First-principles data

r²SCAN gives La2RhAl3 [R-3m] a nearest neighbours (Rh–Al) of 2.80 Å and a nearest neighbours (La–Al) of 3.28 Å.

r²SCAN predicts that Heusler LuCu2In has a nearest neighbours (Cu–In) of 2.81 Å and a nearest neighbours (Lu–Cu) of 2.81 Å.

r²SCAN predicts that Ba2Mg6AgGa [R-3m, rhombohedral] has a colour CIELAB (L*) of 84, a colour CIELAB (a*) of -1, a colour CIELAB (b*) of 1 and a colour CIELAB (C*) of 1.

r²SCAN gives MgCd2O3 [Cc, monoclinic] a mean Bader basin volume (Mg) of 5.2 Å³, a mean Bader basin volume (Cd) of 17.2 Å³ and a mean Bader basin volume (O) of 16.0 Å³.

r²SCAN shifted to the HSE06 gap gives Nb3O7F [Cmmm] a theoretical onset above band gap of 1.22 eV, an onset of direct absorption at 10 per μm of 3.49 eV, a direct absorption at 589 nm of 0.00 per μm and an efficiency of an ideal solar cell 0.5 μm thick by direct absorption of 1.1 %.

r²SCAN+rVV10 predicts that RbLiLa2Se4 [Cmcm, orthorhombic] has a distance to the next valence band of 0.00 eV.

r²SCAN+rVV10 gives Fr5HBr4 [I4/mmm, tetragonal] a theoretical least direct gap of 3.05 eV, a theoretical band gap with spin-orbit coupling of 2.74 eV and a theoretical least direct gap with spin-orbit coupling of 3.03 eV.

r²SCAN gives CaP [P-6m2] a bulk modulus of 53 GPa.

r²SCAN predicts that LaIrZn2 [R3m] has an absorption of a small sphere in water (400 to 700 nm) of 17 μm²/μm³ and an absorption of a small sphere in water (700 to 1350 nm) of 5.3 μm²/μm³.

r²SCAN+rVV10 predicts that Rb8Bi2Se [Immm, orthorhombic] has an electron density of states mass of 0.15 m_e, an effective density of conduction states at 300 K of 1.5e+18 per cm³, a distance to the next conduction band of 1.26 eV, a hole mass of 2.6 m_e, a hole density of states mass of 3.4 m_e and an effective density of valence states at 300 K of 1.6e+20 per cm³.

r²SCAN gives CaMgPt2Si2 [P-3m1, trigonal] an interband ε2 (3 eV) of 8.6 and an interband ε2 (5 eV) of 6.5.

r²SCAN gives Nb2Au [I4/mmm, tetragonal] an absorption of a small sphere in water (400 to 700 nm) of 13 μm²/μm³ and an absorption of a small sphere in water (700 to 1350 nm) of 3.7 μm²/μm³.

r²SCAN+rVV10 predicts that Y8Pt3Te4S [R-3m, rhombohedral] has a mean interband ε2 from 800 to 2500 nm of 18.

r²SCAN predicts that YAgSi [P2_1/m, monoclinic] has a volume of 20.0 Å³ per atom.

r²SCAN shifted to the HSE06 gap gives CsTcF8 [P4/nmm, tetragonal] a refractive index at long wavelengths of 1.77, an electronic permittivity of 3.12, a refractive index at 589 nm of 1.83, a birefringence at long wavelengths of 0.038, a birefringence at 589 nm of 0.026 and an onset of direct absorption at 1 per μm of 3.02 eV.

r²SCAN+rVV10 shifted to the HSE06 gap predicts that AlPoBr [P2_1/c, monoclinic] has a refractive index at 589 nm (nearly perpendicular to the bc plane) of 2.39, a refractive index at 589 nm (along b) of 2.60 and a refractive index at 589 nm (at 6° from c) of 2.65.